Q: What does DFT-r2SCAN give for an N dangling bond (backed by two Si) near the interface of Si2N2O on Si(001) (0.9 Å into the amorphous Si2N2O from interface 1, total charge +1, reaction: N-H → bare N + H in a nearby bond) (remark: one path at one site in one model; not checked against measurements)?
A: The activation energy for the reverse reaction, E_a,r is 0.54 eV.

Task: estimate the DFT-HSE06 result for a complex of fluorine with a Si dangling bond (back-bonded to 2 Si + 1 O) in the near-interface region of HfSiO4 on Si(001) (depth 0.6 Å in the Si, lower (001) face against HfSiO4, interface 2) (remark: one site in one model; shallow levels aren't counted; a lower structure may be missing).
Answer: thermodynamically stable charge state across the entire band gap of Si 0.00 e

Q: What does DD-r2SCAN give for Si(Hf)-Si(Hf) in baddeleyite-type hafnium dioxide (μ_tot(q = +1) = 1 μB, μ_tot(q = 0) = 0 μB) (remark: the host also self-traps holes; such values missed their lab check)?
A: The vertical excitation energy from the VBM to the defect level, initial charge state +1 is 3.24 eV.

Task: estimate the DFT-HSE06 result for Al(Zr)-Y(Zr) in monoclinic zirconium oxide (charge -1, spin 1/2, about C1 symmetry, nucleus: O with 1 Al at 1.89 Å, 1 Zr at 2.17 Å and 1 Y at 2.57 Å, with the most spin) (remark: this charge is never the stable one).
Answer: p-orbital spin population in the atom's PAW sphere 0.475 electrons

Q: What does optB88-vdW//rev-vdW-DF2 give for the dissociation step *Ir(CH2CHCH2)3 → *Ir(CH2CHCH2)2 + *CH2CHCH2 on O/Ir(111) with 7.4 O atoms per nm² already on the surface (supercell area of 1.61 nm²) (remark: the same calculation in rev-vdW-DF2 missed its lab check on clean surfaces' barriers; it binds differently on the clean surface; the clean surface's value is doubtful)?
A: The ΔΔE_TS (covered − clean, each vs. gas phase) is 0.06 eV.

Q: What does r2SCAN with HSE06 band edges give for the point defect Mo(i) in tetragonal germanium oxide (using elemental reference phases for the atomic chemical potentials) (remark: a lower state may be missing; an unsure finite-size correction; not checked against measurements)?
A: The formation energy (E_F = E_g/2) is 3.42 eV and the energetically most favorable charge state, Fermi level halfway between VBM and CBM is 3 e.

Task: estimate the transition-state theory on PBEsol with r2SCAN+rVV10's prefactor result for isolated Ti(ads) at step B (triangular microfacet) of Au(111) (remark: the same calculation in r2SCAN+rVV10 missed its lab check on barriers; the adatom is metastable, as it's lower once it enters or rearranges the surface).
Answer: per-path rate constant for adatom hopping on the terrace at 25 °C 2.6e+10 s⁻¹ and per-path rate constant for adatom hopping on the terrace at 100 °C 6.8e+10 s⁻¹

Task: estimate the r2SCAN ΔSCF on r2SCAN+rVV10 geometries result for a surface Y atom (bonded to 5 O, and to Cl of the adsorbate; 1.5 Å below the adsorbate-free surface's top heavy atom) beside reacted MoO2Cl2 (split into ClMoO2 (on O and Y) and Cl (on Y)) on bixbyite-phase Y2O3(111) after hydroxylation, with 3.1 OH/nm² in bridging positions (surface concentration Γ = 0.52 nm⁻²) (remark: its lab check passed, but had no case like this; other products may be lower; less sure for a transition metal in a compound).
Answer: XPS chemical shift of Y 3d5/2 from the substrate component 0.49 eV, Y 3d5/2 BE shift from the substrate line (initial-state part only) 0.52 eV and final-state relaxation term in BE(Y 3d5/2) − BE(substrate Y 3d5/2) -0.03 eV

Q: What does PBEsol on r2SCAN geometries give for interstitial N (2.2 Å into the amorphous HfO2 from the electrode's outer plane; nearest its centre are N at 0.0 Å, Hf at 2.1 Å and Ti at 2.1 Å) in a stack of amorphous HfO2 between TiN(001) electrodes (remark: atoms' shifts narrowly missed their lab check; one small model of the interface; the stack has a lower, rebuilt form; includes a wider rearrangement of the stack)?
A: The defect-induced initial-state N 1s binding-energy shift for one atom 2.9 Å from the defect center (lower-valued of 2 site types at that distance) is -0.23 eV, the defect-induced N 1s XPS binding energy shift in the initial-state approximation for the one atom of the higher-valued of 2 types located 2.9 Å from the center of the defect is -0.14 eV, the defect-induced initial-state O 1s core-level shift for one atom 3.0 Å from the defect center is -0.26 eV, the defect-induced initial-state N 1s core-level shift for one atom 3.0 Å from the defect center is -0.10 eV, the defect-induced initial-state O 1s core-level shift for one atom 3.1 Å from the defect center is -1.14 eV and the defect-induced initial-state N 1s core-level shift for one atom 3.1 Å from the defect center is -0.05 eV.

Q: What does rev-vdW-DF2 give for RhCl3 adsorbed on Si-terminated MnP-type RhSi(011) (axes b < a < c) precovered with 7.6 CH3 per nm² (supercell area of 1.58 nm²) (remark: this method missed its lab check on clean surfaces; the layer rearranges into a higher form than its reference, and a lower one may exist; the search may have missed a lower arrangement of the layer)?
A: The adsorption energy, with more negative values meaning stronger binding is -2.55 eV.

Q: What does DD-r2SCAN give for Pt on Al's site in α-Al2O3 (space group R-3c) (net spin 1 μB at charge 0 and 2 μB at charge -1)?
A: The ΔQ (0/-1) is 2.27 amu^½ Å and the max. atomic displacement, 0/-1 is 0.15 angstrom.

Q: What does rev-vdW-DF2 give for isomerization of the cyclic adsorbate cyclo[CCCHCHCH]* to ring-opened CCHCHCHC* on Rh(100) (remark: not checked against measurements)?
A: The reaction energy with each species adsorbed separately is -0.73 eV.

Q: What does PBEsol ΔSCF on r2SCAN+rVV10 geometries give for a Mo atom (bonded to 6 C) of intact adsorbed Mo(CO)6 on bare (111)-oriented platinum surface (surface concentration Γ = 0.94 nm⁻²) (remark: its lab check passed, but had no case like this; its calibration, in a metal, may not carry over; at best metastable, as a reacted form is lower; less sure for a transition metal in a compound)?
A: The Mo 3d5/2 core-level binding energy relative to E_F (calibrated against one experimental peak) is 227.82 eV.

Q: What does rev-vdW-DF2//r2SCAN+rVV10 give for Ge(100) 2×1 with each dimer OH-capped on one atom and H-capped on the other, the OH-capped atoms all on the same side of the row, and 0.8 F per nm² substituted for OH (1.28 nm² supercell) (remark: r2SCAN+rVV10 missed its lab check on level shifts)?
A: The vacuum level shift relative to the unmodified surface, referenced to the electrostatic potential deep in the slab is 0.25 eV.

Q: What does DD-r2SCAN give for the point defect Ga(i) in zincblende gallium(III) phosphide (space group F-43m) (μ_tot(q = +1) = 0 μB, μ_tot(q = 0) = 1 μB) (remark: one charge is never the lowest (negative U))?
A: The ΔQ (+1/0) is 11.73 amu^½ Å and the max. atomic displacement, +1/0 is 1.16 angstrom.

Q: What does HSE06 ΔSCF give for an In atom (bonded to 5 O at 2.07 to 2.25 Å; bonded to the added O; 0.6 Å into the amorphous InGaZn4O7 from the interface) at interstitial O (charge -2; 2.2 Å into the amorphous InGaZn4O7 from the interface) in a stack of amorphous Al2O3 on amorphous InGaZn4O7 (remark: atoms' shifts narrowly missed their lab check; one small model of the interface; includes a wider rearrangement of the stack)?
A: The E_B − ⟨E_B⟩ for In 3d (average taken inside the amorphous InGaZn4O7 without the defect) is -0.47 eV.

Q: What does HISS give for nitrogen vacancy near the a-Al2O3/a-Si3N4 interface (a-Si3N4 side, 1.8 Å from interface 2, site with 3 Si nearest neighbors) (remark: one site in one model; the same calculation in HSE06 missed its lab check)?
A: The (+3/+1) charge transition level above the a-Si3N4 VBM is 1.42 eV, the (+1/0) charge transition level above the a-Si3N4 VBM is 3.31 eV and the (0/-1) charge transition level above the a-Si3N4 VBM is 3.47 eV.

Q: What does transition-state theory on ωB97M-V//r2SCAN+rVV10 give for the reaction SiH2(g) + H* → SiH3* (insertion in a surface bond) at a surface N atom on hydrogen-terminated GaN(000-1) surface (0.75 ML H coverage, 1.05 nm² surface cell) (remark: not checked against measurements; a structure isn't fully relaxed)?
A: The log10(rate/s⁻¹) per free site from the gas at 1 Torr, 1100 °C is 1.2.

Task: estimate the HSE06 ΔSCF on r2SCAN+rVV10 geometries result for a surface O atom (bonded to Si, and to Y of the adsorbate; 0.3 Å below the adsorbate-free surface's top heavy atom) beside the adsorbed product of the step O-Y(C5H5)2* + O3 → O-Y(C5H5)(C5H5O3)* (earlier: YCp3 binds at O-H and loses Cp as CpH) on α-cristobalite SiO2(101) with 4.9 single silanols per nm² (coverage 0.61 per nm²) (remark: its lab check passed, but had no case like this; the product may have lower forms).
Answer: O 1s binding energy (referenced to the vacuum level of the adsorbate-free surface, calibrated to one measured line) 536.05 eV and XPS chemical shift of O 1s from the substrate component -1.90 eV

Q: What does DFT (LDA) give for polar orthorhombic (Pca21) HfO2 with Sr on 3.12% of the cation sites and Nb on 6.25% of the cation sites (0 GPa, Hf29Nb2SrO64 quasirandom supercell, single configuration) (remark: not checked against measurements)?
A: The a is 5.191 angstrom, the lattice parameter b is 4.986 angstrom and the cell parameter c is 5.008 angstrom.

Q: What does DD-r2SCAN give for Ge on In's site next to Mg on In's site in bixbyite In2O3 (space group Ia-3) (in its lowest form at each charge) (remark: not checked against measurements)?
A: The relaxation volume of the defect with charge 0 is -14.8 Å^3, the min. slope of formation energy vs. (001) biaxial tensile strain across orientational variants of the defect, charge 0 is 162 meV/%, the (dE_f/dε_∥)_max over orientations, (001) biaxial strain, tension positive, q = 0 is 175 meV/%, the dE_f/dε for uniaxial stress ∥ [110] (ε > 0 in tension, q = 0, min. over orientations) is 35 meV/% and the highest slope of formation energy vs. tensile strain among defect orientations, uniaxial stress along [110], charge 0 is 85 meV/%.

Task: estimate the PBEsol on r2SCAN geometries result for Cd diffusion via vacancies in zirconium disilicide (space group Cmcm) (Si-site substitution with a V_Si partner, c < a < b setting, rich conditions bounded by elemental references or zero vacancy formation energy, other phases neglected) (remark: the same calculation in r2SCAN missed its lab check; diffusion in real samples may be far faster).
Answer: Zr-rich activation energy for diffusion via equilibrium vacancies 1.31 eV and Si-rich activation energy for diffusion via equilibrium vacancies 2.45 eV

Q: What does ωB97M-V/SMD//B3LYP-D4 give for TS2 (Al–O bond cleavage, Al2O3 model cluster AlCl2(H2O)-OAl(OH)2(H2O), aqueous F⁻ etchant) (3 further explicit waters, etchant at 1 mol/L, a path on which the metal first binds the new group; at this point: Al-O breaks)?
A: The Al–O(leaving group) Wiberg bond index is 0.11, the IAO charge on the central Al atom is 1.26 e and the IAO partial charge of the leaving oxygen atom is -0.90 e.

Task: estimate the rev-vdW-DF2 result for Ni(CH3N(CH2)CH2CH2N(CH3)CH3) adsorbed on Al-terminated NiAl(100) (remark: this method missed its lab check).
Answer: formation energy ΔE_f with respect to solid nickel and gaseous CH4, NH3 and H2 3.32 eV